First-principles data

At the DFT-r2SCAN level, an In atom (bonded to 5 O; to 6 O without the defect; 2.66 Å from the defect) at an O vacancy (charge +2; the missing O was bonded to 2 In and 2 Zn; nearest metals Zn at 1.8 Å, Zn at 2.4 Å, In at 2.6 Å, Zn at 2.6 Å and In at 2.7 Å) in In-Zn-O in the amorphous phase (In:Zn at. ratio 1:3) (remark: not checked against measurements; a learned potential made the glass; without the cell's charged background, about 0.2 eV higher per unit of positive charge; with the core hole its sign may differ) shows an In 1s BE shift (initial state only) vs. mean In BE of the defect-free film of -0.19 eV and an In 1s binding energy shift in the initial-state approximation, relative to the same atom without the defect of 0.20 eV. According to r2SCAN+rVV10//rev-vdW-DF2, a single O atom bound to the Ir(111) slab already carrying 1.2 C2H5C5H4 fragments per nm² (surface cell area 1.61 nm²) (remark: the same calculation in rev-vdW-DF2 missed its lab check on clean surfaces; the clean surface's cell may differ in width) has an adsorption energy penalty vs. the clean surface (positive = weaker binding) of 0.03 eV. At the transition-state theory on r2SCAN+rVV10 level, one copper adatom on a 1×1 commensurate silver overlayer two atomic layers thick on W(110) (remark: not checked against measurements; a lower site may have been missed; a lower route may have been missed; the added element's arrangement is assumed) shows an adatom hop rate per path along the easy diffusion direction at 25 °C of 5.3e+06 s⁻¹, an adatom hop rate per path along the easy diffusion direction at 100 °C of 7.5e+07 s⁻¹, an adatom hop rate per path along the easy diffusion direction at 250 °C of 1.6e+09 s⁻¹ and an adatom hop rate per path along the easy diffusion direction at 400 °C of 8.4e+09 s⁻¹. According to r2SCAN+rVV10, Pca2₁ Hf₀.₅Zr₀.₅O₂ with 6.25% Y on cation sites, compensated by vacancies on 1.56% of O sites ((111)-oriented film, ε = -2% (biaxial), one Hf₁₅Zr₁₅Y₂O₆₃ special quasirandom structure, monodomain, x1 along the long cell axis, x3 along P referenced to fluorite) (remark: not checked against measurements) has an elastic tensor component C11 of 414 GPa, an elastic tensor component C22 of 401 GPa, an elastic tensor component C33 of 389 GPa, an elastic tensor component C23 of 138 GPa, an elastic tensor component C13 of 141 GPa and an elastic tensor component C12 of 178 GPa. According to DFT-HSE06, the nitrogen-on-oxygen substitutional defect in amorphous indium-gallium-zinc oxide (In:Ga:Zn molar ratio of 4:2:3) (oxygen position formerly bound to one zinc (1.94 Å) and three indium atoms (2.12, 2.24, 2.28 Å)) (remark: a learned potential made the glass; not checked against measurements, and a related check on crystals missed; the RPA puts such levels lower in energy; one site in one model) has a transition level ε(+1/-1) measured down from the CBM of 0.80 eV. At the B2GP-PLYP-D3(BJ)//ωB97X-D3(BJ) level, the gas-phase dissociative ionization e⁻ + TaO(NH2)3 → TaO(NH2)2⁺ + NH2 + 2 e⁻ (remark: not checked against measurements) shows a thermochemical onset at 0 K of 11.48 eV. According to r2SCAN+rVV10 on r2SCAN geometries, an extra Au atom in amorphous As2Se3 (charge +1, mean over cells) (remark: the same calculation in r2SCAN missed its lab check; a learned potential made the glass; the guest binds to a flaw of the glass in some cells) has an effective migration barrier over 10 Å, measured from the lowest site of 0.87 eV. According to HISS + one-dimensional multiphonon theory with HSE06 coupling, Zr on Si's site in beta-Si3N4 (P63/m) (net spin 0 μB at charge 0 and 1 μB at charge -1) (remark: such values missed their lab check badly, and real capture can be far faster) has a direct nonradiative multiphonon electron capture cross section at T = 300 K, initial charge state 0 of 5.4e-16 cm². According to transition-state theory on rev-vdW-DF2//r2SCAN+rVV10, (1-ethyl-1,4-cyclohexadiene)(ethylbenzene)ruthenium adsorbed on a-SiO₂ with a surface OH coverage of 4.1 per nm² (surface cell area 1.45 nm², p = 10 Pa) (remark: not checked against measurements; one patch of a glass that a learned potential made; the reference surface relaxed to a lower form; the slab has a lower form) has a log₁₀ of the equilibrium fractional surface coverage of the undissociated molecule at 250 °C, reactions excluded of -5.1. According to LAK on r2SCAN geometries, a Zn atom (bonded to 5 O at 2.05 to 2.31 Å) in amorphous In-Ga-Zn-O (In:Ga:Zn = 1:1:2) (defect-free, melt-quenched sample 5) (remark: such values missed their lab check; a learned potential made the glass) has a ⁶⁷Zn quadrupole coupling constant (C_Q) of -14.7 MHz. At the B2GP-PLYP-D3(BJ)//ωB97X-D3(BJ) level, the loss of F⁻ from LuOF on gas-phase electron attachment to leave neutral LuO (remark: not checked against measurements) shows a thermochemical onset at 0 K of 2.27 eV. At the r2SCAN with half a core hole level, an O atom (neighbours Ga at 1.80 Å (which has 4 O), Zn at 1.94 Å (4 O), Zn at 1.95 Å (4 O)) in InGaZnO₄ quenched into the amorphous state at 3 K ps⁻¹ (pristine, quenched model 1, 1 eV broadening, energies calibrated against the measured ZnO peak) (remark: such values missed their lab check; a learned potential made the glass) shows a leading-edge position of the O K-edge XAS at σ_abs = 0.25 Mb of 532.19 eV, a normalized first moment of the O K-edge XAS spectrum over 528–548 eV of 539.04 eV, an O K-edge XAS peak position (1st of 2 peaks) of 536.9 eV and an absorption peak position E_peak at the O K edge (peak 2 of 2) of 544.6 eV. According to rev-vdW-DF2, O substitutional at the S site of freestanding single-layer GaS (remark: such values missed their lab check) has a transition level ε(0/-1) measured from the VBM of 2.62 eV, a transition level ε(0/-1) measured down from the CBM of -0.19 eV and a position of the 0/-1 defect transition level relative to E_vac of -3.82 eV. At the r2SCAN+rVV10 level, Si-substituted ZrO₂ with the tetragonal P42/nmc structure and an Si cation fraction of 6.25% (polar-phase (001) in-plane lattice, ε∥ = +2%, this phase in its lowest-energy epitaxial orientation, single quasirandom Zr₃₀Si₂O₆₄ supercell) (remark: the tetragonal cell is distorted, and is tetragonal only on average) shows a density ρ of 5.696 g cm⁻³ and an effective phonon frequency of the polar modes of 287 cm-1. According to RPBE//rev-vdW-DF2, dissociation of adsorbed Mo(cyclo[CCHCHCHCH])(CH₂CHCH₂)(CO)₂ into Mo(CH₂CHCH₂)(CO)₂* and cyclo[CCHCHCHCH]* on Mo(110) has an Ea from the adsorbed reactant of 0.38 eV. At the r2SCAN+rVV10 level, the reaction Cu(CNCH3)2* + Cl* → Cu vacancy + CuCl(CNCH3)2(g) at a top Cu atom (originally bonded to 3 Cl) on CuCl(110) (1.60 nm² cell) (remark: not checked against measurements; the whole slab distorted, so it may not be the real surface) shows an etch product desorption energy of 2.60 eV.